First-principles data

clean Mo(110) vs. a-Si3N4 bearing 4.3 NH2/nm² and 4.3 NH/nm², initial uptake of MoCl5 after the inhibitor bis(dimethylamino)dimethylsilane (100 Pa; a layer with a one-molecule gap in each cell wherever it stays), 10 Pa precursor partial pressure | transition-state theory on optB88-vdW//r2SCAN+rVV10 (no better than guessing on published processes) (remark: r2SCAN+rVV10 missed its lab check on sticking probabilities; first steps on ideal surfaces, not a film's selectivity; one patch of a glass that a learned potential made; the slab has a lower form; this approach missed its lab check on selectivity; uptake on Mo(110) is rough; uptake on Si3N4 may be too high) | log10 of the relative uptake rate on Mo(110) versus Si3N4 at 250 °C: 0.0 | log10 of the relative uptake rate on Mo(110) versus Si3N4 at 400 °C: 0.0 | log10 of the relative uptake rate on Mo(110) versus Si3N4 at 550 °C: 0.4